compound; space group; functional; C44 [GPa]; Poisson's ratio ν_H in the Hill approximation; aggregate compressional wave velocity V_P [km/s]; speed of sound (shear waves, polycrystal) [km/s]; Debye characteristic temperature from elastic data [K]
Al5Cu3NiCo; P4mm, No. 99; MACE-MPA-0 (machine-learned potential); 88.64; 0.336; 6.077; 3.024; 435.1
Zn5SeTe4; I-4, No. 82; MACE-MPA-0 (machine-learned potential); 29.91; 0.303; 3.754; 1.996; 217.4
ZrPbLa2O6; R3, No. 146; SevenNet-0 (machine-learned potential); 32.93; 0.342; 4.487; 2.199; 286.2
BaLiOH; P4/nmm, No. 129; MACE-MPA-0 (machine-learned potential); 19.37; 0.282; 4.396; 2.423; 326.4